Simulation summary

low-density a-InGaZnO₄ (ρ = 4.75 g/cm³), O atom (neighbours Ga at 1.80 Å (which has 4 O), Ga at 1.84 Å (4 O), Zn at 2.03 Å (4 O)), defect-free quenched configuration #6, spectral broadening 1 eV, measured ZnO peak used as the energy calibration standard
functional: LAK with a full core hole on r²SCAN geometries
remark: such values missed their lab check; a learned potential made the glass
photon energy at which the O K-edge absorption cross section first reaches 0.25 Mb: 532.08 eV
absorption-weighted mean photon energy ⟨E⟩ at the O K edge from 528 to 548 eV: 538.61 eV
O K-edge absorption peak energy (single peak): 536.3 eV